First-principles data

Within DFT (PBEsol), a neutral P vacancy (site 2 of 2) in Ga3P2Sb [P3m1] (supercell size: 24 atoms) is found to have a mean radial displacement of the defect's first coordination shell (positive outward) of -0.228 Å and a displacement d_max of the most displaced host atom of 0.526 Å.